When the reaction Ti(C6H6)2(g) + 18 H2(g) → Ti(s) + 12 CH4(g) is calculated with ωB97M(2) with measured sublimation enthalpies (remark: the same calculation in ωB97M-V missed its lab check), the reaction enthalpy at 298 K is -11.60 eV.